ZrS2 (R-3m), at 0.5 GPa
functional: rev-vdW-DF2
softest optical mode frequency at q = 0 (negative if unstable): 150.6 1/cm